First-principles data

Calculations on C2LiO2 (#12) with DFT (r2SCAN) yield an atomic volume of 11.0 Å³/atom.

Calculations on C4H4N6S2 (#15) with r²SCAN+rVV10 yield a c-axis hole effective mass of 7.4 m_0 and a hole effective mass along the b axis of 14 m_0.

Calculations on Ca4SnTe5 (#139) with r²SCAN+rVV10 yield an atomic volume of 32.0 Å³/atom.

With r²SCAN+rVV10, we obtain for CdHg2K2Te4 (#12) a calculated spin-orbit-corrected direct band-gap energy of 0.93 eV.

With GW (G0W0@r²SCAN), we obtain for O10Sn2Ti3 (#35) a calculated smallest valence-to-conduction band separation at the same k-point of 3.57 eV, a quasiparticle residue at the top of the valence band of 0.73, a quasiparticle residue at the bottom of the conduction band of 0.75, a calculated energy gap including spin-orbit interaction of 3.57 eV and a calculated spin-orbit-corrected direct band-gap energy of 3.57 eV.

With r²SCAN+U, we obtain for MgMn4O8 (#166) a me* in the ab plane of 1.3 m_0 and an electron effective mass along the c axis of 2.4 m_0.

Calculations on DyMoO4F (P21/c) with DFT (r2SCAN) yield a ⟨V_Bader⟩(Dy) of 12.8 Å³, a ⟨V_Bader⟩(Mo) of 10.2 Å³, a ⟨V_Bader⟩(O) of 15.0 Å³ and a ⟨V_Bader⟩(F) of 13.9 Å³.

Calculations on CoO6Sr3Zn (#15) with r²SCAN+U yield a net magnetic moment μ of 0.00 μB per atom.

Calculations on Cl6LiRb2U (#225) with r²SCAN+U yield a calculated smallest valence-to-conduction band separation at the same k-point of 2.53 eV and a calculated energy gap including spin-orbit interaction of 2.18 eV.

With r²SCAN+rVV10, we obtain for Br4GaInK2 (#10) an electron band mass of 0.48 m_0.

With DFT (r2SCAN), we obtain for CoPt5 (#38) a net magnetic moment μ of 0.00 μB per atom.

With r²SCAN+U+rVV10, we obtain for Cl6MoRb (#8) a Mo–Cl nearest-neighbor distance of 2.28 Å and a Rb–Cl nearest-neighbor distance of 3.39 Å.

With DFT (r2SCAN), we obtain for DyKMo2O8 (#60) an electron band mass of 3.80 m_0.

With DFT (r2SCAN), we obtain for β-molybdic oxide an E(VB) − E(VB−1) of 0.00 eV.

With DFT (r2SCAN), we obtain for AuGe3Y3 (#12) an interband ε2 at 0.5 eV of 64, an interband ε2 at 0.75 eV of 49, an interband ε2 at 1 eV of 26, an interband ε2 at 1.25 eV of 17, an interband ε2 at 1.5 eV of 16 and an interband ε2 at 2 eV of 17.

Calculations on AlAu2Nb2 (#65) with DFT (r2SCAN) yield a Nb 4d PDOS per atom integrated over occupied states of 4.3, a band center ε_4d − EF of occupied Nb states of -2.07 eV, an Au 5d PDOS per atom integrated over occupied states of 9.5, a band center ε_5d − EF of occupied Au states of -5.37 eV, an Al 3p PDOS per atom integrated over occupied states of 2.3 and a band center ε_3p − EF of occupied Al states of -3.42 eV.

Calculations on CuHgSeCl (Pbam) with DFT (r2SCAN) yield a Cl 3p PDOS per atom integrated over occupied states of 5.7 and a barycentre of the filled part of the Cl 3p band referenced to the valence band edge Ev of -3.52 eV.

With r²SCAN+rVV10, we obtain for AcNiSb (#194) a formation enthalpy of -0.91 eV/atom.

Calculations on HO5STl (#1) with hybrid DFT (HSE06) yield a calculated smallest valence-to-conduction band separation at the same k-point of 3.14 eV, a calculated energy gap including spin-orbit interaction of 3.14 eV and a calculated spin-orbit-corrected direct band-gap energy of 3.14 eV.

Calculations on Ca3Mg (Cmcm) with DFT (r2SCAN) yield a bare plasma frequency ωpl of 2.40 eV, a root mean square (RMS) electron velocity on the Fermi surface of 3.19 ×10⁵ m/s, a ρλ of 30.1 ×10⁻¹⁶ Ω m², a lowest plasma frequency ωp of 2.01 eV, a largest principal plasma frequency of 2.75 eV and a best-axis ρλ of 23.1 ×10⁻¹⁶ Ω m².

With DFT (r2SCAN), we obtain for Ca2K3NbO6 (#12) an E_hull of 15 meV atom⁻¹, a cohesive energy of 5.17 eV/atom and a volumetric mass density of 3.58 g/cm³.

Calculations on Al3Ge2NiSc3 (#189) with DFT (r2SCAN) yield an average Bader charge of Sc of 1.49 e, an average Bader charge of Ni of -3.12 e, an average Bader charge of Al of 1.16 e and an average Bader charge of Ge of -2.42 e.

With DFT (r2SCAN), we obtain for Mg2Ge (dimagnesium germanide) (#129) an ε′(633 nm) of 30 and an ε2 at 633 nm of 21.

Calculations on CrMo5W4 (#123) with DFT (r2SCAN) yield a modulus of rigidity of 134 GPa, a Young's modulus E of 349 GPa, a ν of 0.30, a volumetric mass density of 13.7 g/cm³, a bulk modulus B of 290 GPa and a universal elastic anisotropy (AU) of 0.17.